First-principles data

Q: What does MACE-MPA-0 (machine-learned potential) give for Ni3Cu2Ga (space group Cmmm)?
A: The B_0 is 160 GPa.

Task: estimate the SevenNet-0 (machine-learned potential) result for ZrAuGa (space group Pnma) (remark: doubtful: it relaxed to a cell whose proportions differ from the given one's by over 8%).
Answer: B_0 128 GPa

Q: What does GGA-PBEsol give for RaAgSF (space group P4/nmm)?
A: The B_0 is 59 GPa.

Q: What does GGA-PBEsol give for CdSiSb₂ (space group I-42d)?
A: The B_0 is 52 GPa.

Q: What does PET-MAD-S 1.6+D3(BJ) (machine-learned potential) give for MgCd2HgSeTe3 (space group P1)?
A: The B_0 is 41 GPa.

Q: What does GGA-PBEsol give for Fe3Ge (space group Pm-3m)?
A: The B_0 is 211 GPa.

Task: estimate the PET-OMat-S (machine-learned potential) result for Mn₃FePt₄Ni₅ (space group Cm) (remark: not the ground state).
Answer: B_0 164 GPa

Q: What does GGA-PBEsol give for ZrIrNiAl (space group F-43m)?
A: The B_0 is 195 GPa.

Task: estimate the PET-OMat-S (machine-learned potential) result for Sr₄Mg₄Ga₃Sn (space group Pm).
Answer: B_0 32 GPa

Task: estimate the MACE-MPA-0 (machine-learned potential) result for La₃PdGa₃Ge₂ (space group P-62m).
Answer: B_0 62 GPa

Task: estimate the GGA-PBEsol result for CoRh₂Se₂S₂ (space group Imma).
Answer: B_0 143 GPa

Task: estimate the GGA-PBEsol result for HgGa₂Se₂ (space group C2/m).
Answer: B_0 21 GPa

Task: estimate the PET-MAD-S 1.6 (machine-learned potential) result for K₂Sn₄Se₅S₃ (space group P1).
Answer: B_0 17 GPa

Task: estimate the PET-OMAD-S (machine-learned potential) result for SrSiAs₂ (space group I-42d).
Answer: B_0 45 GPa

Task: estimate the GGA-PBEsol result for VIrRhCo (space group P2/m).
Answer: B_0 304 GPa

Q: What does PET-OMat-S (machine-learned potential) give for KRhSeS (space group C2/m)?
A: The B_0 is 57 GPa.

Task: estimate the SevenNet-0 (machine-learned potential) result for La₅NS₄ (space group R-3m).
Answer: B_0 87 GPa

Q: What does PET-OMat-S+D3(BJ) (machine-learned potential) give for RbAgAu₂Se₂ (space group C2/m) (remark: doubtful: it relaxed to a cell whose proportions differ from the given one's by over 8%)?
A: The B_0 is 17 GPa.

Task: estimate the MACE-MPA-0 (machine-learned potential) result for SrPdP (space group Amm2).
Answer: B_0 76 GPa

Q: What does GGA-PBEsol give for VB₃ (space group C2/m)?
A: The B_0 is 279 GPa.

Q: What does MACE-MPA-0 (machine-learned potential) give for NiCuAl2 (space group R3m)?
A: The B_0 is 116 GPa.

Task: estimate the PET-OMat-S (machine-learned potential) result for InGaNAs (space group R3m).
Answer: B_0 72 GPa

Task: estimate the SevenNet-0 (machine-learned potential) result for Ce2U2B3C5 (space group Pmm2).
Answer: B_0 147 GPa

Q: What does SevenNet-l3i5 (machine-learned potential) give for MnIr₂Al₃ (space group P4/mmm)?
A: The B_0 is 131 GPa.